tantalum beryllium silicide (Ta4BeSi) [#125] was studied in PBE, where its magnetization M equals 0.00 Bohr magnetons per atom. CsCl-type rubidium chloride was studied in G0W0 with spin-orbit coupling, where its calculated Eg equals 8.32 eV. When RbCl (NaCl structure, Fm-3m) is measured, the band gap is 8.5 eV. Within r2SCAN+rVV10, NaYBe4N4 [I4/mcm] is found to have a shear elastic modulus of 48 GPa and an elastic modulus of 125 GPa. MnCoSi4 [P4/mmm] was studied in r²SCAN, where its density equals 5.06 g/cc, its signed distance to the hull of all other phases (positive above) equals 62 meV per atom, its energy of cohesion equals 4.69 eV/atom and its DOS at the Fermi level equals 0.30 per eV per atom.